First-principles data

orthorhombic Ag2 Au2 S1 Se1 (Amm2)
functional: SevenNet-0 (machine-learned potential)
GH: 9.24 GPa
VRH Young's modulus: 25.15 GPa

Al5P3As2 (R3m)
functional: GFN1-xTB (tight binding)
average volume per atom: 21.5 Å^3/atom

orthorhombic NiGe (Pnma), +1% biaxial strain in the (001) plane
functional: PBEsol
calculated VBM–CBM gap: 0.00 eV

orthorhombic Ce2 Hf1 O6 (Immm), +3% uniaxial strain along [100]
functional: PBEsol
unit-cell parameter a: 3.857 angstrom
cell length b: 5.258 angstrom
c: 10.97 angstrom
density: 8.284 g cm⁻³
mean NN distance: 2.219 angstrom
shortest O nearest-neighbour distance: 2.164 angstrom